dissociation of adsorbed CH$_2$OH into adsorbed CHOH and H on Ir(111) by harmonic transition-state theory on r2SCAN+rVV10//rev-vdW-DF2 (remark: the same calculation in rev-vdW-DF2 missed its lab check on barriers) → log10 k$_{fwd}$ (s⁻¹) at 200 °C 10.2, log10 k$_{fwd}$ (s⁻¹) at 300 °C 10.7, log10 k$_{fwd}$ (s⁻¹) at 400 °C 11.0, log10 of the reverse reaction rate per site in s⁻¹ at unit coverages and 300 °C 5.8
polar orthorhombic (Pca21) ZrO$_2$ with Y on 6.25% of the cation sites and Nb on 6.25% of the cation sites, zero external stress, random alloy modelled by one Zr$_{28}$Y$_2$Nb$_2$O$_{64}$ SQS by HSE06 on r2SCAN+rVV10 geometries (remark: not checked against measurements) → theoretical energy gap (counting any defect levels) 4.69 eV
baddeleyite-type hafnium oxide, $\mathrm{Ni_{Hf}}$ defect, charge 0, spin 1, about C1 symmetry, nucleus: Hf with 7 O at 2.04 to 2.25 Å, 3.82 Å from the atom with the most spin by DFT-HSE06 (remark: hardly checked against measurements for such a metal; the ground state is unsure; the isotropic part lacks core polarization) → isotropic hyperfine coupling constant of ¹⁷⁷Hf -8.00 MHz, dipolar ¹⁷⁷Hf hyperfine coupling constant T (A∥ = a$_{iso}$ + 2T) -0.32 MHz
NH$_2$/NH-terminated amorphous Si$_3$N$_4$ (4.3 NH$_2$/nm², 4.3 NH/nm²), tetrakis(dimethylamido)hafnium adsorbed on a full inhibitor layer of acetic acid (bound by AcOH + NH2* → C2H3O2* + NH3; 4.3 per nm²), less one molecule per cell,, 1.16 nm² supercell by transition-state theory on ωB97M-V//r2SCAN+rVV10 (remark: not checked against measurements; one patch of a glass that a learned potential made; the slab has a lower form; with estimated vibrations) → Arrhenius E$_{des}$ for intact molecular desorption at 250 °C 1.21 eV, log10 of the first-order rate constant for molecular desorption in s⁻¹ at 150 °C 7.4, log10 of the first-order rate constant for molecular desorption in s⁻¹ at 250 °C 10.2, log10 of the first-order rate constant for molecular desorption in s⁻¹ at 350 °C 12.1
an isolated pair of neutral Cr and Xe atoms, lowest electronic state found, the interaction energy over the bare nuclei's repulsion by scalar-relativistic r2SCAN (remark: not checked against measurements) → φ(r = 1.3 Å) 0.00380, φ(r = 1.4 Å) 0.00279, φ(r = 1.5 Å) 0.00206, φ(r = 1.6 Å) 0.00153, φ(r = 1.8 Å) 0.000850, φ(r = 2 Å) 0.000458
diamond cubic silicon (space group Fd-3m), $\mathrm{Ag_{Si}}$ defect, Δμ$_i$ = 0 for all elements, relative to the elemental phases by rev-vdW-DF2 with HSE06 band edges (remark: not checked against measurements) → defect formation enthalpy with the Fermi energy at midgap 2.53 eV, most stable charge state with the Fermi level at midgap 0.00 e
O⁻ + TeCl$_2$⁺ ion-pair channel of gas-phase TeOCl$_2$ under electron impact by ωB97M-V//ωB97X-D3(BJ) (remark: not checked against measurements) → 0 K thermochemical limit for the reaction 10.88 eV
the aqueous oxidation of the Ge-Si bond of GeH(SiH3)2-SiH3 (a cluster model of SiGe) by H2O2, 3 further explicit waters, etchant at 1 mol/L, one-step oxidation by r2SCAN-D4/SMD//B3LYP-D4 (remark: this method missed its lab check; the change with temperature is unreliable; ωB97M-V's barriers for Ge and SiGe are far above those from measured etch rates) → common logarithm of the transition-state theory (TST) rate per bond per second in 1 molar etchant at 80 °C -1.8
fluorinated α-Al2O3(0001), with 10.2 F per nm², ligand transfer F* + SiHCl(CH3)2 → Cl* + SiHF(CH3)2, which hands Cl to a top Al atom (originally bonded to 2 O and 2 F), 1.37 nm² cell by rev-vdW-DF2//r2SCAN+rVV10 (remark: not checked against measurements; the starting site has a lower form) → adsorption energy of the reactant in the initial state, negative when bound -0.63 eV, E$_{rxn}$, isolated reactants to isolated products -0.16 eV, ΔE$_{rxn}$ (separated reactants → adsorbed products, before desorption) -0.66 eV, desorption energy (E$_{des}$) of the gas-phase product 0.50 eV
a-WO$_3$ with 4.1 OH/nm² (W native oxide model), reaction O-H* + HfCp2Me2 → O-Hf(C5H5)Me2* + CpH (HfCp2Me2 = bis(cyclopentadienyl)dimethylhafnium), 1.46 nm² supercell by r2SCAN+rVV10 (remark: an unconfirmed saddle; one patch of a glass that a learned potential made) → lower limit of the transition-state imaginary frequency 587 cm^-1
Si-terminated MoSi$_2$(10-11) slab (hexagonal bulk structure) with MoO$_2$Br$_2$ adsorbed by RPBE//rev-vdW-DF2 (remark: the same calculation in rev-vdW-DF2 missed its lab check on binding energies) → harmonic free energy of adsorption at 10 Pa and 200 °C -0.15 eV, harmonic free energy of adsorption at 10 Pa and 300 °C 0.14 eV, harmonic free energy of adsorption at 10 Pa and 400 °C 0.43 eV
formation of C* and O* from CO* on the Mo(110) facet with O preadsorbed at an areal density of 10.7 nm⁻², surface cell area 1.12 nm² by RPBE//rev-vdW-DF2 (remark: the layer has a lower arrangement that the search missed; the layer rearranges into a higher form than its reference, and a lower one may exist) → activation energy from the adsorbed reactant 1.67 eV, reverse barrier height, E$_b$,rev, from products at infinite separation on the surface 2.56 eV, change in transition-state energy from the clean surface, with both energies relative to the gas 0.84 eV
aqueous cleavage of the Si-O bond of Si(CH3)3-OSi(OH)3 (a cluster model of a silylated oxide or low-k film) by HF with H3O⁺, 3 extra explicit H2O, [preassociated etchant] = 1 M, direct route, no adduct by PBE0-D3(BJ)/SMD//B3LYP-D4 (remark: this method missed its lab check) → ΔG‡(25 °C, largest rise from reactants or any earlier minimum) 99.9 kJ mol⁻¹, log10 of the pseudo-first-order Eyring rate constant per bond in s⁻¹ at 25 °C and 1 mol/L preassociated etchant -4.7
cubic carbon (space group Fd-3m), carbon recoil atom, primary knock-on atom with 4 bonds to C, given 56.3 eV of kinetic energy along [-1 -0.48 0.9], 16° from head-on with a bonded neighbor, aimed 0.4 Å wide of the C atom 1.5 Å ahead, one 184-atom simulation at 0 K by r2SCAN molecular dynamics → number of surviving C vacancies 1, number of displaced atoms remaining (interstitial, off-site or antisite) 2, N$_{repl}$ (same-species replacements) 1, final PKA distance d$_{final}$ from its starting site 2.0 Å
tetragonal H$_5$Li$_4$Rh (space group I4/mmm), r2SCAN lattice parameters and atomic positions by r2SCAN + spin-orbit coupling → resistivity–mean free path product for transport along a, constant-λ approximation 19.6 ×10⁻¹⁶ Ω m², c-axis ρ₀λ figure of merit in the constant-mean-free-path approximation 15.8 ×10⁻¹⁶ Ω m², resistivity scaling figure of merit ρλ (constant-λ approximation, from orientation-averaged σ) 18.1 ×10⁻¹⁶ Ω m²
monoclinic zirconia, $\mathrm{F_{i}}$ defect, net charge -1 e by DFT-r2SCAN (remark: such values missed their lab check) → ΔE$_B$(O 1s) relative to the perfect crystal (initial state, mean of 2 atoms 3.1 Å from the defect centre) -0.11 eV, initial-state shift in O 1s core-electron binding energy (ΔCEBE) from its perfect-crystal value, for a single atom 4.1 Å from the defect center -0.24 eV